We ran DFT (PBE) on the (110) surface of orthorhombic Fe2PdPt (space group Pmmm) (8.7 Å film) and found that its E_vac − EF is 4.8 eV.

We ran DFT (PBE) on the (100) surface of Co2GeSi (space group C2/m) (17.3 Å film) and found that its surface energy γ is 1.7 J/m².

When tetragonal O4SiTi (space group I41md) is calculated with r2SCAN meta-GGA, the direction-averaged hole mass mh (harmonic mean) is 1.556 m_0.

We ran PET-MAD-S 1.6 (machine-learned potential) on monoclinic AsGa5N4 (space group Cm) and found that its V/N is 13 Å³/atom.

We ran DFT (PBE) on the (100) surface of orthorhombic NiPtSi2 (space group Pmn21) (7.0 Å film) and found that its E_vac − EF is 4.8 eV.

When cubic LiNa7Se4 (space group P-43m) is calculated with MACE-MPA-0 (machine-learned potential), the bulk modulus is 28 GPa.

Experimentally, Si0.5Ge0.5 (alloy, amorphous) has an optical gap of 1.43 eV (film, hydrogenated a-Si,Ge:H, about 50 at.% Ge, magnetron sputtered, Tauc plot). When trigonal GeSi (space group P3m1) is calculated with HSEsol, the calculated largest energy gap near the Fermi level is 1.030 eV and the calculated energy separation between the highest filled and lowest empty states is 1.030 eV.

When tetragonal O4Sn3Zn (space group I4mm) is calculated with r2SCAN+D3(BJ)-ATM, the direction-averaged hole mass mh (harmonic mean) is 1.010 m_0.

When a neutral Ge vacancy (site 2 of 3) in Ge3Si3N8 (space group Pm) (28-atom cell) is calculated with DFT (PBEsol), the total magnetic moment per cell is 4 μB and the highest spin magnetic moment among all atomic sites is 0.639 μB.

When Al replacing Ge in a sheet of Ge3O9Sb2 (1 in 6) is calculated with DFT (PBEsol), the VBM depth below vacuum is 6.3 eV.

We ran r2SCAN meta-GGA on the (100) surface of orthorhombic GaIn2Te3 (space group Immm) (8.7 Å film) and found that its DOS near EF (about ±0.2 eV) is 0.406 states/eV per atom.

We ran DFT (PBE) on Mn replacing Ti (next to 2 C and 4 N) in tetragonal CN4Ti5 (space group I4/m) (6.67% Mn) and found that its a-axis length is 6.744 Å, its unit-cell edge length c is 4.237 Å, its mean dopant–neighbour distance over the 6 closest atoms is 2.120 Å and its relative variation of the volume per atom is -0.715 %.